First-principles data

FeZn13 [C2/m], -1% biaxial strain in the (001) plane
functional: GGA-PBE
magnetic moment: 0.05 Bohr magnetons per atom

Cs2AgBiIBr5 [I4mm]
functional: GGA-PBEsol
unit-cell parameter a: 7.937 angstrom
unit-cell parameter c: 11.51 angstrom
ρ: 5.079 g/cm^3
average nearest-neighbor distance ⟨dNN⟩: 3.021 angstrom
shortest Br–X distance (X in the first shell): 2.726 angstrom
maximum distance from Br to its first-shell neighbors: 2.872 angstrom

Ge2CTe6 [C222, no. 21]
functional: DFT-LDA
remark: doubtful
D(E) averaged from about 0.2 eV below to about 0.2 eV above EF: 0.268 states/eV per atom

InGaAlSb3 [Cm, no. 8]
functional: PET-OMat-S+D3(BJ) (machine-learned potential)
K0: 47 GPa